compound, symmetry, functional, linear coefficient of the valence edge's spin splitting in r2SCAN [eV Å], valley splitting of the valence edge in r2SCAN [meV]
Nb₃TeCl₇, P3m1, r2SCAN with spin-orbit coupling, 0.07, 0.000
Li₂AcSbS₄, C2, r2SCAN with spin-orbit coupling, 0.31, 0.000